DFT results

Ge2O3(SO4) [#31] / r2SCAN and r2SCAN+rVV10 (remark: signs depend on the cell's orientation) / electro-optic coefficient r33 2.87 pm/V / electro-optic coefficient r23 -2.15 pm/V / electro-optic coefficient r51 0.99 pm/V / electro-optic coefficient r42 -0.81 pm/V / electro-optic coefficient r13 0.73 pm/V
TiP2S6 [#146] / r2SCAN and r2SCAN+rVV10 (remark: signs depend on the cell's orientation) / electro-optic coefficient r22 -5.50 pm/V / electro-optic coefficient r41 0.69 pm/V / electro-optic coefficient r13 0.13 pm/V / electro-optic coefficient r33 -0.09 pm/V / electro-optic coefficient r11 -0.07 pm/V / electro-optic coefficient r51 0.03 pm/V